InGaZnO4 [No. 10], Ir at the Ga position, Ga and Zn ordered in rows, charge +1, spin 1/2, about Cs symmetry, nucleus: Ga with 5 O at 1.89 to 2.23 Å, 3.16 Å from the atom with the most spin by PBEsol on HSE06 geometries (remark: the isotropic part lacks core polarization) => isotropic hyperfine parameter a(⁶⁹Ga) -20.2 MHz, axial hyperfine coupling constant b of ⁶⁹Ga (with A∥ = a + 2b) 0.30 MHz
GaN, Ga-on-N antisite, charge +3, spin 1/2, about Cs symmetry, nucleus: Ga with 3 N at 1.88 to 1.93 Å and 1 Ga at 2.38 Å, 2.38 Å from the atom with the most spin by r2SCAN on HSE06 geometries (remark: this charge is never the stable one; the isotropic part lacks core polarization; in a test radical the isotropic part was over 25% off the all-electron value) => isotropic hyperfine parameter a(⁶⁹Ga) 96.4 MHz, axial hyperfine coupling constant b of ⁶⁹Ga (with A∥ = a + 2b) 45.0 MHz
β-Ga2O3, interstitial O, charge -1, spin 1/2, about Ci symmetry, nucleus: Ga with 4 O at 1.83 to 1.91 Å, 4.58 Å from the atom with the most spin, mean of 2 alike by HSE (remark: this charge is never the stable one; the isotropic part lacks core polarization) => isotropic hyperfine parameter a(⁶⁹Ga) -5.96 MHz, axial hyperfine coupling constant b of ⁶⁹Ga (with A∥ = a + 2b) 0.40 MHz
GaAs, pair made of an As monovacancy and N at the As position, charge 0, spin 1/2, about C1 symmetry, nucleus: Ga with 3 As at 2.49 to 2.60 Å and 1 Ga at 2.90 Å, 4.12 Å from the atom with the most spin by PBEsol on HSE06 geometries (remark: this charge is never the stable one; the isotropic part lacks core polarization) => isotropic hyperfine parameter a(⁶⁹Ga) 251 MHz, axial hyperfine coupling constant b of ⁶⁹Ga (with A∥ = a + 2b) 5.27 MHz